Calculated properties

r²SCAN ΔSCF gives the nearest metal to an H on metal at interstitial H (charge -1) in a-InGaZnO4 (low density, 5.53 g/cc) (remark: not checked against measurements; a learned potential made the glass; without the cell's charged background, about 0.2 eV higher per unit of positive charge; some sites include a lasting rearrangement of the glass; most sites probably have a lower form) a core-level Zn 2p binding-energy shift (relative to its element's mean in the defect-free film, lowest of 15 sites where that is Zn) of -0.50 eV, a core-level Zn 2p binding-energy shift (relative to its element's mean in the defect-free film, highest of 15 sites where that is Zn) of 0.53 eV, a core-level Zn 2p binding-energy shift (relative to its element's mean in the defect-free film, mean over the 8 sites where it's bonded to 3 O and 1 H) of -0.12 eV and a core-level Zn 2p binding-energy shift (relative to its element's mean in the defect-free film, mean over the 6 sites where it's bonded to 4 O and 1 H) of 0.08 eV.

ωB97M-V//r²SCAN+rVV10 predicts that PhEt adsorbed on α-cristobalite SiO2(101) with 4.9 single silanols per nm² (coverage 0.61 per nm², intact) (remark: the same calculation in r2SCAN+rVV10 missed its lab check) has an adsorption energy (negative if bound) of -0.73 eV.